Computed values

Q: What does LDA give for Sb₂Se₂Te (space group R-3m)?
A: The theoretical energy gap is 0.43 eV.